First-principles data

- ordered Ga0.5Al0.5Sb (P-4m2, tetragonal), Fe dopant on an Al site, chemically ordered alloy: r2SCAN+rVV10 Bader charge of the Fe atom in charge state 0 0.56 e, Bader charge of the Fe atom in charge state -1 0.49 e
- FeF3(01-12) at its fivefold site, top Fe atom (originally bonded to 5 F) carrying 3 CH3 (the surface has 3 F fewer), 1.33 nm² cell: r2SCAN+rVV10 (remark: a state may be metastable; its electronic state is in doubt) Bader partial charge on the iron atom 1.55 e, total ligand charge from Bader analysis 0.02 e, outward movement of the Fe atom 2.32 angstrom, shortest bond length between the Fe atom and the surface 1.95 angstrom, residual coordination number of the Fe atom to the surface 3